DFT results

Q: What does GGA-PBEsol give for InMoMg2O6 [R3, #146] (biaxially strained by +1% in the (0001) plane)?
A: The largest atomic spin magnetic moment is 0.469 μ_B, the strain energy is 1.817 meV/atom and the average in-plane normal stress (+ tensile, − compressive) is 2.992 GPa.

Q: What does HSE06 hybrid DFT give for Ba2UMnO6 [Fm-3m]?
A: The largest atomic spin magnetic moment is 4.440 μ_B.

Task: estimate the HSE06 hybrid DFT result for MnCdNa2Cl6 [R3, #146].
Answer: largest atomic spin magnetic moment 4.560 μ_B

Task: estimate the HSE12s result for OsNa2Cl6 [R-3, #148] (-1.5% biaxial strain in (0001), no Poisson relaxation).
Answer: largest atomic spin magnetic moment 1.685 μ_B